Simulation summary

* Dy2Ge2O7 [Fd-3m]: HSE06 with spin-orbit coupling where it matters, averaged at 300 K (remark: without spin-orbit coupling) average hole effective mass (HSE06) 2.33 m_0
* Hg₃V₂O₆ [C2/m], carriers: holes: HSE06 with spin-orbit coupling where it matters, averaged at 300 K, over all directions average hole effective mass (HSE06) 0.62 m_0
* MgAlAsSe [R3m]: HSE06 with spin-orbit coupling where it matters, averaged at 300 K, over all directions average hole effective mass (HSE06) 0.50 m_0
* TiSnO3 [P-31c], carriers: holes: HSE06 with spin-orbit coupling where it matters, averaged at 300 K average hole effective mass (HSE06) 0.48 m_0